| compound | space group | case | theory | remark | Fermi contact hyperfine parameter a of ¹¹⁵In [MHz] | b(¹¹⁵In) (A∥ = a + 2b) [MHz] |
|---|---|---|---|---|---|---|
| IGZO | P2/m, monoclinic | complex of F at an interstitial site and F at an interstitial site, Ga and Zn ordered in rows, charge -1, spin 1/2, about Cs symmetry, nucleus: In with 6 O at 2.15 to 2.24 Å, 4.58 Å from the atom with the most spin, mean of 2 alike | DD-PBE0 on HSE06 geometries | this charge is never the stable one; the isotropic part lacks core polarization | -10.7 | 1.76 |